First-principles data

Task: estimate the r2SCAN result for hexagonal AgDyMg (space group P-62m).
Answer: crystallographic density Dx 7.03 g cm⁻³, energy above the lowest-energy combination of other phases -18 meV/atom and DOS(EF) 0.75 per eV per atom

Q: What does r²SCAN+rVV10 give for SrGa2O(BO3)2 (space group R-3c)?
A: The magnetization M is 0.0 Bohr magnetons per atom.

Task: estimate the r2SCAN result for orthorhombic CuSTi₃ (space group Cmcm).
Answer: V/N 16 Å³ per atom

Q: What does r2SCAN give for the lithium interstitial (Liᵢ) in monoclinic As₃NSn₂Zn₂ (space group C2)?
A: The single-atom lithium binding energy in the host is 0.28 eV, the insertion voltage V_ins (one Li atom added) is 0.28 V, the change in cell volume induced by one extra lithium atom is 11.6 Å³ and the change in total magnetic moment of the cell on adding one Li atom is 0.00 μ_B.

Q: What does r2SCAN give for rhombohedral Be₃Ta (space group R-3m) (no spin)?
A: The calculated electronic band gap is 0.0 eV.

Task: estimate the r2SCAN result for cubic Be₂MnRh (space group Fm-3m).
Answer: maximum local moment m_max 3.31 μ_B, magnetic polarization J 0.92 T, magnitude of the spin polarization at the Fermi level 48 % and energy change from FM to the most stable non-FM ordering 49 meV per magnetic atom

Task: estimate the HSE06 result for rhombohedral B₂HfO₆Tl₂ (space group R-3m).
Answer: calculated electronic band gap 4.8 eV

Q: What does r²SCAN+rVV10 give for orthorhombic AsDyTe (space group Pnma)?
A: The crystallographic density Dx is 8.14 g cm⁻³ and the energy above the lowest-energy combination of other phases is -62 meV/atom.

Task: estimate the HSE06 result for rhombohedral Bi2Te3 (space group R-3m).
Answer: calculated smallest valence-to-conduction band separation at the same k-point 0.91 eV and calculated band-gap energy (incl. SOC) 0.07 eV
In experiments on it, the smallest direct gap is 0.18 eV and the band gap is 0.15 eV (300 K).

Q: What does RPBE give for the (001) surface of Pd5SnSi (space group P4/mmm)?
A: The ΔE_O (RPBE) is 1.19 eV, the *CO adsorption energy ΔE from RPBE is -1.17 eV and the ΔE(*O) − ΔE(*CO) (GGA-RPBE) is 2.352 eV.

Q: What does r²SCAN+rVV10 give for rhombohedral Cr₃O₈Zn₃ (space group R-3m)?
A: The modulus of rigidity is 74 GPa and the tensile modulus is 197 GPa.

Q: What does r2SCAN give for the cubic Laves phase Co₂Zr(1 0 0) surface?
A: The E_ads(H) from r2SCAN is -0.76 eV, the E_ads(S) from r2SCAN is -3.17 eV and the r2SCAN-calculated ΔΔE_ads(H − S) is 2.40 eV.

Q: What does r2SCAN give for the cubic MnPd₆Zr(1 1 1) surface (space group Fm-3m) (slab: large)?
A: The CO adsorption energy using the regularized-restored SCAN (r²SCAN) functional is -2.001 eV.

Task: estimate the r²SCAN+rVV10 result for tetragonal Ag₂BiRaSb (space group P4/nmm).
Answer: ΔHf -0.5 eV atom⁻¹

Task: estimate the r2SCAN result for the orthorhombic Ta₃W₁₃(1 1 3) surface (space group Amm2).
Answer: surface energy σ 3.7 J/m2

Q: What does the study of a defect (r²SCAN+rVV10, against HSE06's band edges) give for germanium replacing selenium (GeSe) in 2H-Se₂W?
A: The energy of formation of the defect with the Fermi energy at the gap centre, in the growth limit that favours it is 1.92 eV.